Task: estimate the GGA-PBE result for the (010) face of O7 Sc2 Si1 Ti1 (Cm, No. 8) (film 13.0 angstroms in thickness).
Answer: ionization potential 6.25 eV